HSE06-D3//r2SCAN+rVV10 predicts that trifluoroacetylacetone (enol) adsorbed on hydroxylated monoclinic ZrO2(-111), with 4.5 bridging OH per nm² (coverage 0.75 per nm², reacted: split into C5H4O2F3 (on Zr) and H (on O), 1 O-H bond opened) (remark: not checked against measurements; other products may be lower) has a reactive adsorption energy from the gas (negative if exothermic) of -1.89 eV.
transition-state theory on r2SCAN+rVV10 gives the O-graphene system (single atom, defect-free sheet, no substrate) (remark: not checked against measurements; bonds of the sheet break open; the atom probably desorbs more easily than it passes; rough, by a factor of ten or more; no tunnelling) a log10 of the rate constant in s⁻¹ for crossing the barrier through the sheet from the landing site at 25 °C of -76.4, a log10 of the prefactor for crossing the barrier through the sheet in s⁻¹ (from where it lands, 25 °C) of 12.4, a log10 of the rate constant in s⁻¹ for crossing the barrier through the sheet from the landing site at 400 °C of -26.6 and a log10 of the prefactor for crossing the barrier through the sheet in s⁻¹ (from where it lands, 400 °C) of 12.7.